[r2SCAN+rVV10] SrPbSe2 (space group R-3m): ΔHf = -1.51 eV/atom